First-principles data

| formula | symmetry | system | theory | result |
|---|---|---|---|---|
| GaB5N5P | P3m1 | - | r²SCAN+D3(BJ) | crystal density 3.096 g/cm^3; mean nearest-neighbour distance 1.633 angstrom; unit cell dimension a 2.572 angstrom; lattice parameter c 21.04 angstrom; average distance from the Ga site to its 3 nearest neighbors 1.899 angstrom |
| ScCu4In3O8 | C2/m | biaxial ε_∥ = -0.8%, (001) plane | GGA-PBE | energy relative to the unstrained structure 1.429 meV/atom; mean in-plane normal stress in the tension-positive convention -1.766 GPa |
| Ga2AlSbAs2 | Imm2 | - | PBE+D4 | volume 25 Å³ per atom |
| MoAs | I41md | - | LDA | crystal density 9.042 g/cm^3; mean nearest-neighbour distance 2.524 angstrom; unit cell dimension a 3.311 angstrom; lattice parameter c 11.45 angstrom; average distance from the Mo site to its 6 nearest neighbors 2.528 angstrom |
| GaAlN2 | R3m | +1% biaxial strain in the (0001) plane | HSE06@PBE | calculated bandgap energy 3.7 eV |
| Sn2Pb3Si3 | P3m1 | - | r²SCAN | electronic DOS in a window of about ±0.2 eV centered on the Fermi energy 0.124 states/eV per atom |
| Li2CoCl4 | Cmmm | uniaxial [010] strain of +1% | SevenNet-l3i5 (machine-learned potential) | energy relative to the unstrained structure 0.153 meV/atom; uniaxial stress (+ tensile, − compressive) 0.248 GPa |
| Hf2NSe | Pmm2 | - | MACE-MPA-0 (machine-learned potential) | Hill-averaged shear modulus G_H 64.27 GPa; VRH-averaged elastic modulus E 170.0 GPa; Voigt-Reuss-Hill Poisson ratio ν_VRH 0.323; polycrystalline longitudinal elastic wave velocity v_l 4.565 km s⁻¹; speed of sound (shear waves, polycrystal) 2.335 km s⁻¹; elastic Debye temperature θ_D 310.1 K |